At the r2SCAN meta-GGA level, an O atom (bonded to 2 In and 2 Zn; 2.95 Å from the defect) at an O vacancy holding one H (charge -1; as H on metal; the missing O was bonded to 2 In, 1 Ga and 1 Zn; nearest metals Ga at 1.7 Å, Zn at 2.6 Å, In at 2.6 Å, In at 3.0 Å and Zn at 3.4 Å) in a-InGaZnO₄ (low density, 4.75 g/cc) (remark: not checked against measurements; a learned potential made the glass; it may ionize in a larger cell; metals trap two of the electrons, and in HSE06 such forms are almost never as stable as charge +1; includes a lasting rearrangement of the glass; without the cell's charged background, about 0.2 eV higher per unit of positive charge; with the core hole its sign may differ) shows an O 1s BE shift (initial state only) vs. mean O BE of the defect-free film of 0.50 eV and an initial-state chemical shift of the O 1s XPS binding energy from the same atom's defect-free value of 0.32 eV.